Simulation summary

With TM, we obtain for HfPd2Te6 (space group P-3m1, No. 164) a density of states within about 0.4 eV of the Fermi energy of 0.493 states/eV per atom.
Calculations on AgLi2NaRb4Te4 (space group I-42m, No. 121) with hybrid DFT (HSE06) yield a computed electronic band gap of 2.51 eV.
With TM, we obtain for the neutral V_{Nb} defect in NbRh6Zr (space group P63/mmc, No. 194) (48-atom cell) a density of states within about 0.4 eV of the Fermi energy of 0.909 states/eV per atom.
With AM05, we obtain for ordered Ta1.5Nb0.5MnRu3 (space group I4mm, No. 107) a magnetization M of 0.73 Bohr magnetons per atom.
With DFT (r2SCAN), we obtain for the neutral V_{Ca} defect in Ca2Pd3Zn (space group R-3m, No. 166) (24-atom cell) a density of states within about 0.4 eV of the Fermi energy of 0.329 states/eV per atom.
Calculations on the (001) surface of Pd5S2 (space group C2/c) (5.3 Å film) with HSEsol yield a density of states within about 0.2 eV of the Fermi energy of 0.396 states/eV per atom.
With DFT-PBEsol, we obtain for V2Pd3 (space group P21/m) a V/N of 13.8 Å^3/atom.
With hybrid DFT (HSE06), we obtain for the (100) facet of Ir2LaSbSn (space group P4/nmm, No. 129) (8.8 Å film) a density of states within about 0.2 eV of the Fermi energy of 0.419 states/eV per atom.
Calculations on a neutral Si vacancy (5-fold site) in La2Pt4GeSi3 (space group P-4m2) (30-atom cell) with r2SCAN+SOC yield a density of states within about 0.4 eV of the Fermi energy of 0.464 states/eV per atom.
With DFT (r2SCAN), we obtain for the neutral V_{W} defect (site 1 of 5) in CuIr5MoW5 (space group Pm, No. 6) (24-atom cell, from the pure elements) a formation energy of 3.16 eV.
Calculations on the (100) facet of Mo2V7W2 (space group C2/m, No. 12) (5.4 Å film) with DFT (r2SCAN) yield a surface energy γ of 3.32 J/m^2.
Calculations on the (010) facet of AgBa2In2 (space group C2/m, No. 12) (5.2 Å film) with DFT-PBEsol yield a vacuum work function of 2.47 eV.